Al2GaN3 (space group P-3m1) | DFT-PBEsol | conduction-band effective mass 0.35 mₑ
BN (space group #187) | DFT (LDA) | conduction-band effective mass 0.82 mₑ
NaTlO₂ (space group #166) | MS2 | conduction-band effective mass 0.23 mₑ
Hf3SnO8 (space group Immm) | DFT-PBEsol | conduction-band effective mass 0.50 mₑ